Calculated properties

According to hybrid DFT (HSE06), an Os_Hf center in baddeleyite-type hafnium dioxide (charge -1, spin 1/2, about C1 symmetry, nucleus: O with 3 Hf at 2.07 to 2.12 Å, 2.69 Å from the atom with the most spin) has an oxygen-17 hyperfine interaction tensor eigenvalue closest to zero of -26.4 MHz, a ¹⁷O principal hyperfine coupling constant (middle by magnitude) of -26.4 MHz, a ¹⁷O A-tensor eigenvalue of largest magnitude of -47.8 MHz and an A_iso^core(¹⁷O) of 5.32 MHz.